Calculated properties

tetragonal Sr3HfTiO7 (space group I4mm, #107), -2.4% uniaxial strain along [100]; GGA-PBEsol; calculated minimum vertical band gap: 2.112 eV
germanium(II) sulfide, atomically thin sheet; r2SCAN meta-GGA; ionisation energy: 5.30 eV
LiAlBr4, sheet; PET-OMAD-S (machine-learned potential); heat of formation: -1.37 eV atom⁻¹
trigonal ScCu2GaO4 (space group P-3m1, #164); PBEsol+U; calculated minimum vertical band gap: 1.795 eV